## MgPtSrZn2 in Imm2
r²SCAN results
elastic constant (C44): 30.4 GPa
elastic constant (C55): 27.8 GPa
elastic constant (C66): 24.4 GPa

## CuO8Tc2Tl in C2/m
r²SCAN results
electron effective mass: 1.50 m_e

## Cd2FeNa3O6 in C2/m
HSE06 results
calculated least direct gap: 1.97 eV

## AgPt3Y4 in Pm
r²SCAN results
width of hyperbolic range: 0.00 eV
mean interband ε2 from 800 to 2500 nm: 36

## Bi2Sr2Zn in Ibam
r2SCAN+rVV10 results
elastic constant (C44): 14.2 GPa
elastic constant (C55): 21.6 GPa
elastic constant (C66): 17.5 GPa

## Mg2Pd2Zn3 in C2/m
r²SCAN results
plasma frequency: 7.18 eV
rms Fermi velocity: 9.66 ×10⁵ m/s
resistivity times mean free path: 9.67 ×10⁻¹⁶ Ω m²
lowest plasma frequency: 6.51 eV
highest plasma frequency: 7.61 eV
resistivity times mean free path along best axis: 8.84 ×10⁻¹⁶ Ω m²

## AgGaMg2Zn in P21/m
r²SCAN results
states at the Fermi level: 0.26 per eV per atom

## TlCr2Cl6 in P21/m
r2SCAN+U+rVV10 results
magnetic moment: 0.8 μB/atom